Formula  Symmetry  Theory  Remark  Relative energy E_rel (reference: Cmmm structure) [meV atom⁻¹]
LaPd4Zn  P-6m2  HSE06  doubtful: it includes the strain energy of another functional's geometry  94.48
hexagonal O8U3  -  rVV10+U  doubtful  -2.76
NbSi  P63/mmc  rSCAN  doubtful: it includes the strain energy of another functional's geometry  7.51
CuLi7  C2/m  MS-PBEl  doubtful: it includes the strain energy of another functional's geometry  1.65
VW  R-3m  RPA@r²SCAN  -  398.1
ZnNi5  P-62m  MS-B86bl  doubtful: it includes the strain energy of another functional's geometry  37.31
AgSbTe2  Amm2  LDA  doubtful: it includes the strain energy of another functional's geometry  -13.17
FeRhZr2  P4/mmm  mBEEF  doubtful: it includes the strain energy of another functional's geometry  -7.63
Mg5Y  P6/mmm  MEAM (force field)  -  134.2
Au2BiSr2  Immm  r²SCAN  doubtful  58.55
La4PTe3  I4/mmm  LDA  doubtful: it includes the strain energy of another functional's geometry  40.43
SrLaVO4  I4mm  HSE06  doubtful: it includes the strain energy of another functional's geometry  4.20